DFT results

crystal & symmetry & case & theory & remark & specific surface energy [J/m²] \\
\hline
(110) Cr$_{2}$MoN$_{2}$Nb surface & #99 & 8.5 Å thick & LDA & doubtful: it includes the strain energy of another functional's geometry & 2.43 \\
(110) CoNiPd$_{2}$ surface & #25 & 6.4 Å thick & PBEsol & - & 1.86 \\
(110) quaternary Heusler AlCoFeV surface & - & 8.0 Å thick & SevenNet-0 (machine-learned potential) & - & 1.92 \\
(110) CsCl-type CoGa surface & - & 10.2 Å thick & PET-OMat-S (machine-learned potential) & - & 1.33 \\
CaFe2PAs & I4mm & (100) surface, 7.7 Å film & PBEsol & doubtful: it includes the strain energy of another functional's geometry & 1.93 \\
(001) ordered W$_{0.6}$Mo$_{0.4}$Si$_{2}$ surface & #12 & 14.8 Å thick & PBEsol & - & 2.43 \\
In5N2P2As & I-4m2 & (100) surface, 7.9 Å film & SevenNet-0 (machine-learned potential) & - & 0.45 \\
(110) Pb$_{2}$Se$_{3}$Sn$_{4}$Te$_{3}$ surface & #10 & 11.3 Å thick & SevenNet-0 (machine-learned potential) & - & 0.20 \\
(010) AgBiO$_{2}$ surface & #12 & 5.3 Å thick & PBEsol & - & 0.50 \\
(11-20) ordered In$_{0.25}$Al$_{0.75}$N surface & #156 & 8.0 Å thick & PBE & doubtful: it includes the strain energy of another functional's geometry & 1.61 \\
(100) tetragonal strontium hafnium oxide surface & - & 11.4 Å thick & WC & doubtful: it includes the strain energy of another functional's geometry & 1.30 \\
orthorhombic ZnSiN2 & Pna21 & (100) surface, 5.2 Å film & PET-MAD-S 1.6 (machine-learned potential) & - & 1.86 \\
(010) AlGa$_{2}$N$_{3}$ surface & #44 & 14.3 Å thick & r²SCAN & doubtful: it includes the strain energy of another functional's geometry & 2.12 \\
(001) Nb$_{5}$S$_{2}$Se$_{2}$ surface & #12 & 6.9 Å thick & WC & doubtful: it includes the strain energy of another functional's geometry & 0.94 \\
(10-10) L11 CuPt surface & #166 & 3.9 Å thick & PET-MAD-S 1.6 (machine-learned potential) & - & 2.02 \\
BiS2 & C2/m & (001) surface, 22.0 Å film & PW91 & - & 0.14 \\
(101) dizirconium silicide surface & #140 & 8.2 Å thick & LDA & doubtful: it includes the strain energy of another functional's geometry & 2.27 \\
(110) ordered RbBr$_{0.5}$I$_{0.5}$ surface & #123 & 17.7 Å thick & WC & doubtful: it includes the strain energy of another functional's geometry & 0.07 \\
(001) tetragonal lead tungsten oxide surface & - & 8.7 Å thick & PET-OMat-S (machine-learned potential) & - & 0.25 \\
(100) La$_{3}$Sc surface & #44 & 5.4 Å thick & optB88-vdW & doubtful: it includes the strain energy of another functional's geometry & 0.88 \\
(010) CHfN$_{2}$Zr$_{2}$ surface & #44 & 6.9 Å thick & PET-MAD-S 1.6 (machine-learned potential) & - & 1.67 \\
(001) yttrium orthoniobate surface & #13 & 7.9 Å thick & PBE & doubtful: it includes the strain energy of another functional's geometry & 0.74 \\
(11-20) K$_{4}$PdPt surface & #166 & 10.7 Å thick & vdW-DF & doubtful: it includes the strain energy of another functional's geometry & 0.35 \\
(100) FeB-type titanium monosilicide surface & - & 9.7 Å thick & PBE & doubtful: it includes the strain energy of another functional's geometry & 2.38 \\
GeSiO4 & Cmmm & (010) surface, 12.4 Å film & CHGNet 0.3.0+D3(BJ) (machine-learned potential) & - & 1.15 \\
(11-20) As$_{2}$MnNb surface & #164 & 6.8 Å thick & PW91 & doubtful: it includes the strain energy of another functional's geometry & 1.25 \\
Pd2Au & Cmcm & (001) surface, 5.9 Å film & revPBE & doubtful: it includes the strain energy of another functional's geometry & 1.22 \\
SnGeSb2 & I-42d & (110) surface, 11.5 Å film & LDA & doubtful: it includes the strain energy of another functional's geometry & 0.42 \\
(001) caesium triiodide surface & #62 & 10.5 Å thick & PBE & - & 0.06 \\
(11-20) AsCuNa surface & #194 & 4.1 Å thick & r²SCAN & doubtful: it includes the strain energy of another functional's geometry & 0.77 \\
(001) BiSeTh surface & #129 & 8.7 Å thick & r²SCAN & - & 0.68 \\
(010) CoCuNiSn surface & #11 & 4.3 Å thick & MACE-MPA-0 (machine-learned potential) & - & 1.06 \\